First-principles data

Within r2SCAN, orthorhombic NNb2Pt (space group Cmcm) is found to have a reflectivity (450 nm) of 56 %, a reflectivity (550 nm) of 58 %, a reflectivity (633 nm) of 59 % and a reflectivity (650 nm) of 59 %.
Within r2SCAN, hexagonal Ag4Mg6Sr (space group P-6m2) is found to have a reflectivity (450 nm) of 70 %, a reflectivity (550 nm) of 80 %, a reflectivity (633 nm) of 84 % and a reflectivity (650 nm) of 85 %.
Within r2SCAN, tetragonal Au3La2Si4Zn (space group P-4m2) is found to have a reflectivity (450 nm) of 53 %, a reflectivity (550 nm) of 51 %, a reflectivity (633 nm) of 49 % and a reflectivity (650 nm) of 49 %.
LaY2Sb3 (space group Immm) was studied in r²SCAN+rVV10, where its reflectivity (450 nm) equals 38 %, its reflectivity (550 nm) equals 38 %, its reflectivity (633 nm) equals 38 % and its reflectivity (650 nm) equals 38 %.
monoclinic Au3Ga3Y (space group P21/m) was studied in r2SCAN, where its reflectivity (450 nm) equals 58 %, its reflectivity (550 nm) equals 59 %, its reflectivity (633 nm) equals 60 % and its reflectivity (650 nm) equals 60 %.
tetragonal AsMnPd6 (space group P4/mmm) was studied in r2SCAN, where its reflectivity (450 nm) equals 63 %, its reflectivity (550 nm) equals 63 %, its reflectivity (633 nm) equals 61 % and its reflectivity (650 nm) equals 61 %.
Zr2CBi (space group R3m) was studied in r2SCAN, where its reflectivity (450 nm) equals 45 %, its reflectivity (550 nm) equals 49 %, its reflectivity (633 nm) equals 52 % and its reflectivity (650 nm) equals 51 %.
B2 DyMg was studied in r2SCAN, where its reflectivity (450 nm) equals 57 %, its reflectivity (550 nm) equals 55 %, its reflectivity (633 nm) equals 55 % and its reflectivity (650 nm) equals 54 %.
Within r²SCAN+rVV10, NaAg2Br4 (space group Imma) is found to have a reflectivity (450 nm) of 8 %, a reflectivity (550 nm) of 6 %, a reflectivity (633 nm) of 3 % and a reflectivity (650 nm) of 3 %.
Within r2SCAN, Sc3Zr3RhTe2 (space group P-62m) is found to have a reflectivity (450 nm) of 48 %, a reflectivity (550 nm) of 54 %, a reflectivity (633 nm) of 56 % and a reflectivity (650 nm) of 57 %.
orthorhombic Ga3Pt5 (space group Cmmm) was studied in r2SCAN, where its reflectivity (450 nm) equals 58 %, its reflectivity (550 nm) equals 52 %, its reflectivity (633 nm) equals 50 % and its reflectivity (650 nm) equals 50 %.
Within r2SCAN, tetragonal LaPd2Sr2 (space group P4/mbm) is found to have a reflectivity (450 nm) of 43 %, a reflectivity (550 nm) of 48 %, a reflectivity (633 nm) of 54 % and a reflectivity (650 nm) of 55 %.